{"compound": "R-type H-MoTe2 homobilayer undergoing interlayer translation from AbA BcB to AbA CaC registry", "system": "compressive normal stress of 2 GPa across the layers, letters run bottom to top, capital letters denote anions", "method": "optB86b-vdW", "remark": "not checked against measurements; sensitive to the choice of valence shells", "energy per unit length of a shear soliton (FK model) [eV/nm]": 1.241, "tensile domain-wall energy per unit length in the FK model [eV/nm]": 1.988, "tensile domain-wall width w from the Frenkel-Kontorova (FK) model [nm]": 3.86}
{"compound": "the gas-phase dissociative electron attachment e⁻ + 4-MeOC6H4NH2 → C6H6NO⁻ (SMILES Nc1ccc([O])cc1) + CH3", "system": "parent molecule: 4-methoxyaniline", "method": "r2SCAN-D4//ωB97X-D3(BJ)", "remark": "not checked against measurements", "thermochemical onset at 0 K [eV]": 0.52}
{"compound": "loss of Br⁻ from SiOFBr on gas-phase electron attachment to leave neutral SiOF", "method": "ωB97M-V//ωB97X-D3(BJ)", "remark": "not checked against measurements", "thermochemical onset at 0 K [eV]": 0.39}
{"compound": "B4 zinc oxide", "system": "boron in an interstitial position (B_i)", "method": "r2SCAN meta-GGA", "nearest-neighbour distance d_NN of B (neighbour: O), charge +3 [Å]": 1.39}
{"compound": "AlH3Cl* + RhCl2* → AlH2Cl* + RhHCl2* on RhAl(110) (Al/Rh termination)", "method": "harmonic transition-state theory on r2SCAN+rVV10//rev-vdW-DF2", "remark": "the same calculation in rev-vdW-DF2 missed its lab check on barriers; only an estimate, as no saddle converged; further bonds break past the saddle", "lg(k_f/s⁻¹) at 200 °C, site-normalised, unit coverages": 5.2, "lg(k_f/s⁻¹) at 300 °C, site-normalised, unit coverages": 6.5, "lg(k_f/s⁻¹) at 400 °C, site-normalised, unit coverages": 7.5, "log10 k_b (s⁻¹ per site, unit coverages) at 300 °C": 3.0}
{"compound": "gaseous Co(OH)", "system": "name: hydroxocobalt", "method": "B2GP-PLYP-D3(BJ)//ωB97X-D3(BJ)", "remark": "not checked against measurements; not a one-electron transition, so may not be a spectrum's first strong band", "first vertical ionization energy [eV]": 7.88}
{"compound": "amorphous fluorinated silicon oxide (SiOF) with 7 at.% fluorine (simulation cell Si36F8O68)", "system": "reaction Si-F + H2O → Si-OH + HF of one molecule with one Si-F bond, local environment of one 1.59 Å bond selected for an energetically low transition state: target Si linked to 1 F and 3 O, outgoing F to 1 Si", "method": "r2SCAN on r2SCAN+rVV10 geometries", "remark": "the same calculation in r2SCAN+rVV10 missed its lab check on reaction energies; the glass is a bond-switching model", "ΔE_r (free gas + empty glass → reacted glass + free gaseous byproduct, < 0 if favorable) [eV]": 0.34}
{"compound": "4H-silicon carbide", "space_group": "P63mc", "system": "interstitial boron diffusion, path: the lowest for long-range travel within one plane, charge +3", "method": "HSE06 hybrid DFT", "remark": "a rival form or path lies close; not checked against measurements", "activation volume for migration (positive when the barrier increases with pressure) [Å3]": 3.8, "rate of change of the diffusion barrier with equibiaxial tensile strain in the (001) plane [meV/%]": -60, "lower limit over orientations of the slope of hopping barrier versus tensile strain, uniaxial loading along [100] [meV/%]": -51, "(∂E_m/∂ε)_max over orientations, uniaxial stress along [100], tension positive [meV/%]": 32}
{"compound": "zinc-blende GaAs", "space_group": "F-43m", "system": "O on As's site next to Si on Ga's site, charge +2, atom: O with 1 Si at 1.63 Å and 1 Ga at 1.99 Å, part of the defect", "method": "r2SCAN ΔSCF", "remark": "such values missed their lab check; one k-point can split like atoms by about 0.3 eV", "O 1s core-level binding energy shift relative to substitutional O on the As site in charge state +1 [eV]": 0.31, "initial-state contribution to the O 1s core-level shift relative to substitutional O on the As site in charge state +1 [eV]": -0.28, "core-hole screening contribution to the O 1s binding-energy shift with respect to substitutional O_As with charge +1 [eV]": 0.59}
{"compound": "alpha-quartz SiO2", "space_group": "P3221", "system": "Zr on Si's site next to interstitial O, charge +2, spin 1, about C1 symmetry", "method": "DD-PBE0 on HSE06 geometries", "remark": "such values missed their lab check; not corrected for spin contamination", "ZFS parameter D (spin-spin only) [MHz]": 64407, "magnitude of the zero-field splitting parameter E (spin-spin contribution only) [MHz]": 367}
{"compound": "beta-Ga2O3 (C2/m) containing 1.6×10²¹ aluminum atoms per cubic centimeter in place of 4.17% of its gallium atoms", "system": "periodically repeated neutral dopants, site with 6 O neighbors and point symmetry m, r2SCAN lattice constants of the pristine host, no SOC", "method": "r2SCAN meta-GGA", "remark": "not checked against measurements; another form is close in energy, and other methods may prefer it", "doped-to-undoped conduction band velocity ratio at the filling level for one electron per dopant, corrected for supercell band folding": 0.99, "unfolded CB spectral weight at E_F assuming 1 e⁻ per dopant [%]": 99, "projection of the conduction band onto Al atoms at the Fermi energy for one electron per dopant atom [%]": 0.6, "projected weight of the undoped conduction band on the atom to be replaced, at the level one electron per dopant would reach [%]": 2.0}
{"compound": "clean α-Al2O3(0001) slab", "system": "C atom (bonded to 3 H and N; one of 4 alike) of intact adsorbed Hf(NEtMe)4, areal coverage of 0.73 per square nanometer", "method": "PBEsol ΔSCF on r2SCAN+rVV10 geometries", "remark": "its lab check passed, but had no case like this", "C 1s binding energy (referenced to the vacuum level of the adsorbate-free surface, calibrated to one measured line) [eV]": 290.33}
{"compound": "underdense amorphous InGaZnO4 of density 4.75 g/cm³", "system": "O atom (neighbours Ga at 1.89 Å (which has 4 O), Zn at 2.00 Å (2 O), Zn at 2.13 Å (4 O), In at 2.21 Å (5 O); 2.5 Å from the defect) at an O vacancy (charge 0; the missing O was bonded to 2 In and 1 Zn; nearest metals Zn at 1.6 Å, In at 1.9 Å, In at 2.5 Å, Ga at 3.0 Å and Ga at 3.5 Å)", "method": "HSE06 on r2SCAN geometries", "remark": "such values missed their lab check; a learned potential made the glass", "C_Q(¹⁷O) [MHz]": -3.18, "quadrupolar asymmetry parameter η_Q": 0.41}
{"compound": "gaseous GeHEt2", "system": "name: diethylhydridogermanium", "method": "binary-encounter-Bethe (BEB) theory on Hartree-Fock orbitals with an ωB97M-V threshold", "remark": "not checked against measurements", "peak electron-impact total ionization cross section (TICS) [Å²]": 15.2, "electron energy E_max at peak ionization cross section [eV]": 68}
{"compound": "a-InGaZnO (In:Ga:Zn = 3:1:1)", "system": "In atom (bonded to 5 O; 3.28 Å from the defect) at an O vacancy (charge +2; the missing O was bonded to 3 In; nearest metals In at 2.1 Å, In at 2.2 Å, In at 2.3 Å, In at 3.2 Å and In at 3.3 Å)", "method": "r2SCAN meta-GGA", "remark": "such values missed their lab check, which had only other elements; a learned potential made the glass", "¹¹⁵In quadrupolar coupling constant C_Q [MHz]": -145, "quadrupolar asymmetry parameter η_Q": 0.15}
{"compound": "gaseous MoCp2(NH2)", "system": "name: amidobis(cyclopentadienyl)molybdenum", "method": "ωB97M-V//ωB97X-D3(BJ)", "ground state multiplicity M": 2}
{"compound": "calcium- and silicon-codoped wurtzite AlN, with 8.33% and 8.33% of cation sites occupied, respectively", "system": "(0001) film, equibiaxial strain +3%, one SQS realization, cell contents Al40Ca4Si4N48", "method": "r2SCAN+rVV10", "remark": "this method missed its lab check", "thickness-extensional coupling factor squared, k_t² [%]": 15.5}
{"compound": "the reaction Al(dmap)Cl2* → Al(dmap)Cl* + Cl* on Al/Ni-terminated NiAl(110)", "system": "dmap: 1-dimethylamino-2-propoxide", "method": "harmonic transition-state theory on optB88-vdW//rev-vdW-DF2", "remark": "the same calculation in rev-vdW-DF2 missed its lab check on barriers; an adsorbate has partly split; the saddle has no imaginary mode on a rigid slab", "200 °C forward rate constant, log10(k/s⁻¹)": 10.5, "300 °C forward rate constant, log10(k/s⁻¹)": 11.0, "400 °C forward rate constant, log10(k/s⁻¹)": 11.4}
{"compound": "amorphous HfO2 with 6.7 OH per nm²", "system": "N atom (in C8H25N4Zr; bonded to 2 C and Zr, and to Hf of the surface) of reacted Zr(NMe2)4 (turned into C8H25N4Zr (with H from the slab, on Hf and O)), coverage 0.84 per nm²", "method": "HSE06 ΔSCF on r2SCAN+rVV10 geometries", "remark": "not checked against measurements; one small patch, and a learned potential made the glass; other products may be lower", "N 1s core-level shift relative to N bonded to 2 C and Zr in gas-phase Zr(NMe2)4 [eV]": -0.33}
{"compound": "five-coordinate site of α-AlF3(01-12)", "system": "ligand transfer F* + SiCl2(CH3)2 → Cl* + SiFCl(CH3)2, which hands Cl to a top Al atom (originally bonded to 5 F), surface unit cell of 1.92 nm²", "method": "HSE06-D3(BJ)//r2SCAN+rVV10", "remark": "r2SCAN+rVV10 missed its lab check on barriers; the ligand ends on another atom", "effective barrier including desorption, defined as the largest rise from any state to a later state [eV]": 0.92}
{"compound": "gas-phase dissociative ionization e⁻ + NiH(dmap) → Ni(dmap)⁺ + H + 2 e⁻", "system": "dmap: 1-dimethylamino-2-propoxo", "method": "r2SCAN-D4//ωB97X-D3(BJ)", "remark": "not checked against measurements", "thermochemical onset at 0 K [eV]": 9.17}
{"compound": "Ca+Ge co-substituted rocksalt GaN (cation-site fractions: 8.33% Ca, 8.33% Ge)", "system": "relaxed lattice parameters and positions (zero stress), one Ga40Ca4Ge4N48 SQS, no configurational averaging", "method": "r2SCAN+rVV10", "remark": "not checked against measurements", "a lattice parameter [Å]": 4.268}
{"compound": "Cl-covered Ge(111)", "system": "reaction SiH3(g) + Cl* → SiH3Cl(g) (abstraction by a radical) at a surface Ge atom, 1.25 nm² cell", "method": "HSE06-D3(BJ)//r2SCAN+rVV10 with a CCSD(T) cluster correction", "remark": "not checked against measurements", "precursor-state adsorption energy before reaction (negative = bound) [eV]": -0.17, "overall reaction energy, from separated reactants to separated products [eV]": -1.10}
{"compound": "SnO2:F (P42/mnm, 2.08% of the O sublattice, [F] = 1.1×10²¹ cm⁻³)", "system": "neutral dopants arranged periodically, fixed undoped r2SCAN cell, without spin-orbit interaction", "method": "HSE06 on r2SCAN geometries", "remark": "not checked against measurements", "change in VBM energy due to doping, with the host atom cores as reference [eV]": -0.046, "spectral weight retained by the valence band edge [%]": 97, "VBM weight on F [%]": 0.1, "change in CBM energy due to doping, with the host atom cores as reference [eV]": -0.207, "Bloch spectral weight of the CB edge [%]": 99, "F contribution to the conduction band minimum [%]": 0.4}
{"compound": "gas-phase dissociation SnMe3(SiH3) → SnMe2(SiH3) + CH3", "method": "ωB97M-V//ωB97X-D3(BJ)", "remark": "not checked against measurements", "bond strength (BDE, 0 K) [eV]": 2.91}
{"compound": "AlN(0001) surface with 3/4 of the topmost Al atoms terminated by NH2 and the remaining 1/4 by NH3", "system": "F atom (bonded to Al of the surface; accepting an H bond from N) of reacted XeF2 (split into Xe (with no bond to the surface), F (with no bond to the surface) and F (on Al)), areal coverage of 1.00 per square nanometer", "method": "PBEsol ΔSCF on r2SCAN+rVV10 geometries", "remark": "its lab check passed, but had no case like this; the slab has an unscreened polarization field; the slab's own field lowers the top's lines by roughly 0.55 eV against the substrate's; other products may be lower", "F 1s binding energy (referenced to the vacuum level of the adsorbate-free surface, calibrated to one measured line) [eV]": 688.78}
{"compound": "gas-phase protolysis Rh(cod)Cp + N2H4 → Rh(NH2NH)(cod) + CpH", "system": "cod: 1,5-cyclooctadiene", "method": "ωB97X-D3(BJ)", "reaction entropy ΔS_r (298 K, 1 bar) [J/(mol K)]": 10.7, "zero-point vibrational energy contribution to the heat of reaction [kJ/mol]": -4.3}
{"compound": "reaction Ir(hfac)(CO)* → Ir(hfac)* + CO* on Ir(111)", "system": "hfac: hexafluoroacetylacetonate", "method": "r2SCAN+rVV10//rev-vdW-DF2", "remark": "this method puts whole depositions too far uphill", "energy of reaction with all species adsorbed separately [eV]": 0.15}
{"compound": "otherwise uncovered Si0.5Ge0.5(001)-2×1, commensurate with the silicon lattice at −2.0% strain", "system": "reaction BH* → B* + H* (decomposition of an adsorbed fragment; the group's H moves to a surface Ge atom that is bonded to its site) bridging neighbouring atoms of two dimers in one row (Si and Si), surface cell area 2.36 nm²", "method": "r2SCAN+rVV10", "remark": "not checked against measurements; one random arrangement of the alloy; the reference surface relaxed to a lower form; the surface rearranged as it relaxed", "E_rxn [eV]": 0.62}
{"compound": "P21/c Hf0.5Zr0.5O2 with 6.25% of the cations replaced by Mg, charge-balanced by O vacancies at 3.12% site concentration", "system": "epitaxial constraint: polar phase (111), biaxial strain +2%, orientation of lowest energy for this phase, 1 SQS, Hf15Zr15Mg2O62", "method": "r2SCAN+rVV10", "theoretical density [g/cm^3]": 7.864, "effective polar vibrational mode frequency [1/cm]": 333}
{"compound": "diamond cubic silicon", "space_group": "Fd-3m", "system": "tellurium–arsenic complex (TeSi–AsSi), in the q = +1 charge state", "method": "r2SCAN meta-GGA", "remark": "such values missed their lab check; one k-point can split like atoms by about 0.3 eV; the frozen core may make Si's shifts 10 to 20% too large", "initial-state contribution to the Si 2p XPS binding-energy shift from the pristine crystal, averaged over 3 atoms 4.9 Å from the defect centre [eV]": 0.17}
{"compound": "monoclinic (P21/c) HfO2 with Ce on 6.25% of the cation sites", "system": "stress-free, one quasi-random Hf30Ce2O64 cell", "method": "HSE06 hybrid DFT", "remark": "not checked against measurements", "average ion-clamped dielectric constant ε_∞": 4.33}